orthorhombic Co<sub>3</sub>C (Pnma, no. 62) was studied in r2SCAN, where its total magnetic moment per atom equals 1.0 μB/atom.
L12 Ni<sub>3</sub>Fe was studied in PBEsol+DMFT at 600 K with a fixed double counting, paramagnetic, where its paramagnetic DMFT band gap equals 0.0 eV, its maximum root-mean-square z component of the instantaneous local moment in DMFT equals 2.78 μ_B and its long-lived local magnetic moment (DMFT) equals 2.56 μ_B.
Sr2BN2Br (R-3m) was studied in r2SCAN, where its enthalpy of formation equals -1.6 eV/atom.
Within PBEsol+DMFT at 600 K with a fixed double counting, orthorhombic InCo<sub>2</sub>Pr (Pmma, no. 51) (remark: 4f levels left out) is found to have a relative DMFT spectral weight of the magnetic ions at the poorer gap edge (taken as 0 for no gap or a gap set by a wide band) of 0.00 %.
Within r2SCAN, RbScHBP2O9 (P-1) is found to have a bulk modulus of 60 GPa.
orthorhombic Ca<sub>4</sub>NH<sub>5</sub> (Immm, no. 71) was studied in diffusion Monte Carlo on cohesion (with LDA's fixed nodes, against r²SCAN+rVV10), where its diffusion Monte Carlo correction to the cohesive energy equals -0.20 eV/atom.
Within r2SCAN, the (100) surface of SiPN3 (P21) is found to have a surface energy per unit area of 1.7 J/m2.
The (01-18) face of rhombohedral ordered ScTe<sub>0.5</sub>Se<sub>0.5</sub> (R3m, no. 160) was studied in r2SCAN, where its surface energy per unit area equals 0.7 J/m2.
The (310) surface of Sm3Au3Bi4 (I-43d) was studied in r2SCAN (remark: may be polar), where its surface energy per unit area equals 0.8 J/m2.
Within GW (G0W0 from HSE06), monoclinic YSb<sub>3</sub>S<sub>6</sub> (P2<sub>1</sub>/m, no. 11) (start: HSE06) is found to have a calculated bandgap of 1.8 eV.
In experiments on GeSeS (β), the density is 3.6 g/cm³ (after shock compression). Within r2SCAN, monoclinic GeSeS (P2<sub>1</sub>/c, no. 14) is found to have a density of 3.69 g/cc, an energy relative to competing phases of 8 meV/atom and a cohesive energy (E<sub>coh</sub>) of 3.46 eV/atom.
Within r2SCAN, hexagonal AlMg<sub>3</sub> (P6<sub>3</sub>/mmc, no. 194) is found to have a total magnetic moment per atom of 0.0 μB/atom.